zinc-blende InP by HSE06@PBE → calculated minimum direct energy gap 1.332 eV; vs measured: band gap 1.34 eV (298 K)
rock-salt BaSe (Fm3̄m) by LDA+SOC → calculated minimum direct energy gap 1.717 eV; vs measured: smallest direct gap 3.66 eV (NaCl structure, 2 K, at X)
AlBaGeH (P3m1) by HSE06@PBE → calculated minimum direct energy gap 1.718 eV
MgInAlO₄ (magnesium indium aluminum oxide) (R3m) by DFT-PBEsol → total (electronic + ionic) dielectric constant 8.9